DFT results

Crystal; System; Theory; Remark; Result
Si(100)-(2×1), with one H on each dimer atom; etch step (*Si)2(*SiH)Si(OH) + H2O(g) + NH3(g) → (*Si)2Si(OH)2 + *SiH2 + NH3(g) (H2O breaking the Si-Si dimer bond, with NH3 as the proton's relay), 1.18 nm² cell; r2SCAN+rVV10; "this method missed its lab check on barriers; a higher saddle may lie on the way; a lower path may exist; the saddle covers only part of the step"; "intrinsic barrier from the adsorbed state 0.84 eV; E_TS − E_separated reactants -0.12 eV; reverse barrier from the adsorbed products 1.59 eV"
α-cristobalite SiO2(101) with 4.9 single silanols per nm²; "reaction O-W(NtBu)2(NMe2)* + H2O → O-W(NtBu)2(OH)* + HNMe2 (co-reactant's ligand exchange; following O-H* + W(NtBu)2(NMe2)2 → O-W(NtBu)2(NMe2)* + HNMe2; the grafted W is bonded to one O of the surface), 1.63 nm² cell"; rev-vdW-DF2//r2SCAN+rVV10; r2SCAN+rVV10 missed its lab check on barriers; "forward reaction barrier from the adsorbed state 0.57 eV; E_TS − E(separated reactants) -0.13 eV; reverse barrier from the adsorbed products 0.54 eV; overall reaction barrier, maximum energy rise from any state to a subsequent state, including product desorption 0.86 eV"
otherwise clean (2×1)-Si(001) with a lone Ge atom right below the active site; "reaction SiH2Cl* → SiH2* + Cl* (decomposition of an adsorbed fragment; the group's Cl moves to a surface Si atom that is three or more bonds from its site, and its Si atom bonds to a surface Si atom that is two bonds from its site) at the two atoms of one dimer (Si-SiH2Cl and Si-Cl), periodic surface cell, 2.36 nm²"; r2SCAN+rVV10; "this method missed its lab check on barriers; a state with two lone dangling bonds may have a lower, spin-polarized form"; "activation barrier 0.61 eV; barrier for the reverse reaction 1.34 eV"